DFT results

compound; system; functional; remark; energy relative to the rock-salt phase [meV per formula unit]
wurtzite CaO with 8 Be on Ca sites in a 16-formula-unit supercell; one SQS supercell, lattice and ions fully relaxed; PBEsol; "not checked against measurements; the rock-salt cell is probably only metastable; the rock-salt cell is partly reconstructed; the wurtzite cell is probably only metastable; the wurtzite cell's phonons weren't tested"; -26.7